Calculated properties

| Compound | Case | Theory | Remark | Isotropic ²⁹Si hyperfine coupling a [MHz] | Axial ²⁹Si hyperfine coupling b (A∥ = a + 2b) [MHz] |
|---|---|---|---|---|---|
| 4H-silicon carbide | interstitial O complexed with interstitial H, 4H polytype, charge 0, spin 1/2, about C1 symmetry, nucleus: Si with 3 C at 1.83 to 1.89 Å and 1 O at 1.87 Å, with the most spin | PBEsol on HSE06 geometries | this charge is never the stable one; the isotropic part lacks core polarization | -30.6 | -20.4 |